Calculated properties

DFT (LDA) predicts that Hf8AlPb3 (P422) (remark: doubtful: it includes the strain energy of another functional's geometry) has a mixing energy relative to Hf2Pb and Hf2Al in the I4/mcm structure of -32.09 meV atom⁻¹.